Simulation summary

formula & space group & functional & C11 [GPa] & C12 [GPa] & C13 [GPa] & C22 [GPa] & C23 [GPa] & C33 [GPa] \\
\hline
HfTiS4 & P2/m & r2SCAN+rVV10 & 155 & 29.8 & 9.0 & 154 & 8.9 & 39.3 \\